Calculated properties

HfNa2Si2O7 [P-1], dysprosium substituting for sodium (DyNa), 2i site at (0.26, 0.15, 0.51), under the growth conditions most favorable for the defect / r2SCAN with HSE06 band edges / formation energy with Fermi level at valence band top (charge +2): -7.38 eV / formation energy with Fermi level at valence band top (charge 0): 3.69 eV
tetragonal silicon disulfide, phosphorus substituting for silicon (PSi), at the chemical potential limit most favorable to the defect / r2SCAN with HSE06 band edges / formation energy with Fermi level in mid gap: 0.77 eV
Hf3GeO8 [I-42m], germanium-on-hafnium antisite defect (GeHf), crystallographic site 4d, (x, y, z) = (0, 0.5, 0.25) / hybrid DFT (HSE06) / transition level above valence band (0/-2): 4.49 eV / transition level below conduction band (0/-2): 1.89 eV
trirutile Fe2LiF6 [P4_2nm], (100) slab, outermost layer 3 F, subsurface LiFe2, from the bulk band edges / r2SCAN+U / ionization potential: 6.54 eV
Zr3Te [I-4], (101) surface, ending in Zr over Zr and Zr and, on the other side, ending in Te over Te and Zr / DFT (r2SCAN) / mean surface energy: 1.28 J/m² / mean tensile surface stress averaged over directions: 2.0 N/m
Zr3La4O12 [P1], zirconium interstitial (Zr_i) / hybrid DFT (HSE06) / transition level above valence band (+1/0): 4.61 eV / transition level below conduction band (+1/0): 0.86 eV / transition level above valence band (0/-1): 4.79 eV / transition level below conduction band (0/-1): 0.68 eV / transition level above valence band (-1/-2): 4.92 eV / transition level below conduction band (-1/-2): 0.55 eV
YAsTe [Pnma], (102) surface, ending in half a plane of As over As, from the bulk band edges / r2SCAN+rVV10 / electron affinity: 4.74 eV
B2CS [I-42d], silicon substituting for boron (SiB) / hybrid DFT (HSE06) / transition level above valence band (+1/0): 2.15 eV / transition level below conduction band (+1/0): 0.07 eV
barium monofluorophosphate (BaPO3F) [P2_1/c], (110) slab, outermost layer F, subsurface O and O / DFT (r2SCAN) / filled surface states above valence top: 0.55 eV / empty surface states below conduction bottom: 0.17 eV / tensile surface stress averaged over directions: 0.5 N/m
magnesium nitride (Mg3N2) [Ia-3], nitrogen monovacancy (VN), site 8a: 0 0 0 / r2SCAN with HSE06 band edges / unpaired electrons (charge +3): 0.00 / unpaired electrons (charge +2): 1 / unpaired electrons (charge +1): 0.00
Fr3LuP2O8 [P-3m1], fluorine substituting for oxygen (FO), 2d (1/3, 2/3, z) with z = 0.87 / r2SCAN with HSE06 band edges / emission width at 300 K (hole capture at charge -1): 0.82 eV
CsNH4O [P2_1/c], (011) slab, outermost layer H, subsurface 2 H (out of 3 H), H (out of 3 H) and NO / r2SCAN+rVV10 / empty surface states below conduction bottom: 0.97 eV / tensile surface stress averaged over directions: 0.2 N/m